Calculated properties

cubic yttrium oxide in Ia-3, #206, substitutional Al on the Y site adjacent to substitutional Al on the Y site (AlY–AlY), energetically preferred configuration in each charge state
functional: HSE06 hybrid DFT
remark: the supercell may bias an open shell's anisotropy; unreliable, as a carrier is only weakly bound; it may have changed its form; not checked against measurements
change in formation energy at a hydrostatic volume change of -1.5% (charge -1, Fermi level at the valence band top): -320 meV
change in formation energy at -2% biaxial strain in the (001) plane in the most favourable orientation (charge -1, Fermi level at the valence band top): -655 meV
change in formation energy at -1% strain under uniaxial stress along [110] in the most favourable orientation (charge -1, Fermi level at the valence band top): -178 meV